DFT results

| compound | space group | case | functional | remark | result | measured |
|---|---|---|---|---|---|---|
| Ga4PN3 | P-43m | fixed Ga4AsN3 cell | DFT-PBEsol | - | bulk modulus 125 GPa | - |
| GaAl3P3As | Cm | - | DFT-PBE | doubtful | electron band mass 0.34 m₀ | - |
| Li4MoCo3P4 | Amm2 | - | DFT-PBE | - | near-Fermi-level density of states (DOS, window half-width ≈ 0.4 eV) 0.422 states/eV per atom | - |
| CsAu3O2 | P-3m1 | -2.25% biaxial strain in the (10-10) plane | DFT-PBE | - | computed direct band gap 1.864 eV | - |
| MoV3Se8 | C2/m | - | DFT (r2SCAN) | - | calculated density 6.099 g/cm³; mean NN distance 2.507 Å; lattice constant a 10.91 Å; unit-cell edge length b 6.965 Å; lattice parameter c 6.311 Å; β angle of the conventional unit cell 90.25 deg | - |
| LuAlSi2O7 | C2/c | fixed LuScSi2O7 cell | DFT (r2SCAN) | - | computed direct band gap 4.576 eV | - |
| Ga2AlAs3 | C222 | - | SevenNet-0 (machine-learned potential) | - | VRH shear modulus G 28.80 GPa; isotropic Young's modulus in the Voigt–Reuss–Hill (VRH) scheme 74.67 GPa; maximum zone-centre vibrational frequency of the computational cell 311.9 cm-1; energy relative to the I-4m2 ordering -2.496 meV per atom; Voigt-Reuss-Hill Poisson ratio ν_VRH 0.296; empirically predicted hardness H_V 4.349 GPa | - |
| TaNb2N3 | Cm | -2.4% biaxial strain in the (001) plane, other dimensions held | DFT-PBEsol | - | computed bandgap 0.0 eV | - |
| alpha-cristobalite silicon dioxide | P41212 | under biaxial strain of +1% in the (100) plane | DFT-PBEsol | - | E(ε) − E(0) -0.008 meV per atom; average of the two in-plane principal stresses (tension taken as positive) 0.356 GPa | - |
| CuNiSeTe | R3m | at p = 12 GPa | AM05 | - | near-Fermi-level density of states (DOS, window half-width ≈ 0.2 eV) 0.571 states/eV per atom; mean Fermi speed 5.931 10⁵ m/s | - |
| AsGa3N4 | P3m1 | - | DFT-PBEsol | without LO-TO splitting | highest-frequency Γ mode without LO–TO splitting 612 cm-1 | - |
| SnMoSe2S2 | P-6m2 | - | PBE+D3(BJ) | - | computed bandgap 0.0 eV | - |
| NbAs (niobium monoarsenide) | I41md | (001)-plane biaxial strain: +2.4%, cell clamped out of plane | DFT-PBE | - | E(ε) − E(0) 23.51 meV per atom; average of the two in-plane principal stresses (tension taken as positive) 8.544 GPa | - |
| Al3P2As | I-4m2 | - | MACE-MPA-0 (machine-learned potential) | - | bulk modulus 93 GPa | - |
| FeCl2 (iron(II) chloride) | Fm-3m | - | LDA (VWN) | not the ground state; doubtful: the average over energy may be far from the value at the Fermi level itself, and can even change the other way | near-Fermi-level density of states (DOS, window half-width ≈ 0.2 eV) 1.732 states/eV per atom | - |
| ScBi2FeO6 | R3 | - | DFT (r2SCAN) | doubtful: it includes the strain energy of another functional's geometry | formation energy -2.0 eV atom⁻¹ | - |
| CdGePb2O4 | I4mm | - | rVV10 | doubtful | harmonic average of the effective mass of holes over crystal directions 7.680 m₀ | - |
| RuCo3Ni2 | Pmmm | - | DFT-PBEsol | - | near-Fermi-level density of states (DOS, window half-width ≈ 0.2 eV) 1.256 states/eV per atom; DOS spin polarization near E_F -34.11 %; maximum local spin moment 1.754 μ_B | - |
| zinc-blende indium(III) phosphide | F-43m | - | GW (G0W0@PBE) | - | computed direct band gap 0.902 eV | band gap 1.34 eV (zincblende, 300 K, direct) |
| HfGeO4 (hafnium germanate) | I-4m2 | - | DFT (LDA) | without LO-TO splitting | highest-frequency Γ mode without LO–TO splitting 761 cm-1 | - |
| Pt2Si3 | P63/mmc | - | DFT-PBEsol | - | near-Fermi-level density of states (DOS, window half-width ≈ 0.2 eV) 0.308 states/eV per atom | - |
| Ba2ZrHfO6 | Fm-3m | - | DFT (r2SCAN) | - | volume per atom 15 A^3/atom | - |
| GaBP2 | R3m | under biaxial strain of -1.5% in the (0001) plane | DFT-PBEsol | - | minimum optical phonon frequency ω_min at the Γ point (imaginary modes negative) 122.4 cm-1 | - |
| HfMoO5 | Pmn21 | at p = 6 GPa | HSE06@PBE | - | computed direct band gap 2.398 eV | - |
| Si3CSn2 | P3m1 | at p = 2 GPa | DFT-PBEsol | - | lattice constant a 3.794 Å; lattice parameter c 9.757 Å; calculated density 4.556 g/cm³; mean NN distance 2.241 Å; shortest center-to-vertex distance in the Si coordination polyhedron 1.876 Å; longest Si bond length in the first coordination shell 2.524 Å | - |
| NbMoRuAu | F-43m | at 2 GPa | DFT-PBEsol | - | near-Fermi-level density of states (DOS, window half-width ≈ 0.2 eV) 1.547 states/eV per atom; mean Fermi speed 2.454 10⁵ m/s | - |
| SnSiC2 | R3m | - | DFT-PBEsol | - | volume per atom 13 A^3/atom | - |
| AlNiCu | P3m1 | - | SevenNet-0 (machine-learned potential) | - | formation energy -0.2 eV atom⁻¹ | - |
| layered hexagonal AlN | P63/mmc | - | PET-MAD-S 1.6 (machine-learned potential) | - | formation energy -1.5 eV atom⁻¹ | AlN (hexagonal, P63mc): formation enthalpy -318.6 kJ/mol |
| Hf2GeSiO8 | I-4 | under biaxial strain of +1% in the (100) plane | DFT-PBE | - | harmonic average of the effective mass of holes over crystal directions 1.450 m₀; E(ε) − E(0) 2.274 meV per atom; average of the two in-plane principal stresses (tension taken as positive) 3.642 GPa | - |
| Tb5Co2Pb | I4/mcm | - | DFT-PBE | - | formation energy -0.3 eV atom⁻¹ | - |
| CrN | I4/mmm | +2.4% biaxial strain in the (001) plane | DFT (LDA) | - | magnetization M 0.0 μ_B/atom | - |